crystal & symmetry & functional & theoretical minimum direct energy gap less the fundamental gap with the dielectric-dependent range-separated hybrid DD-RSH-CAM [eV] \\
\hline
orthorhombic Y$_{2}$BaS$_{4}$ & Pnma, #62 & DD-RSH-CAM with spin-orbit coupling & 0.00 \\
Ba2Zr2Si3O12 & P213 & DD-RSH-CAM with spin-orbit coupling & 0.01 \\
tetragonal ZnBa$_{2}$N$_{2}$ & I4/mmm, #139 & DD-RSH-CAM with spin-orbit coupling & 0.11 \\
orthorhombic CdBaO$_{2}$ & Pnma, #62 & DD-RSH-CAM with spin-orbit coupling & 0.12 \\
monoclinic Y$_{2}$SiO$_{5}$ & C2/c, #15 & DD-RSH-CAM with spin-orbit coupling & 0.03 \\
In2Ti2O7 & C2/m & DD-RSH-CAM with spin-orbit coupling & 0.07 \\
AlF3 & C2/m & DD-RSH-CAM & 0.03 \\
MgHfO3 & R3c & DD-RSH-CAM with spin-orbit coupling & 0.00 \\